Simulation summary

crystal, symmetry, system, method, remark, result
beta-CaB4O7, -, -, DFT-r2SCAN, -, nearest-neighbour bond length d(B–O) 1.42 angstrom; nearest-neighbour bond length d(Ca–O) 2.42 angstrom
Ru3ZrC(100), "Pm-3m, cubic", "top layer ZrRu, then Ru2C", DFT-r2SCAN, -, workfunction 4.43 eV
two-layer pseudowollastonite (CaSiO3), -, Si self-interstitial (Si_i), r²SCAN with HSE06 band edges, further charges may be stable, emission bandwidth at room temperature for hole capture by a center of charge 0 0.85 eV
HfO2, P42/nmc, "O vacancy, in the growth that favours it most", r²SCAN with HSE06 band edges, further charges may be stable, formation energy (EF = Eg/2) -1.98 eV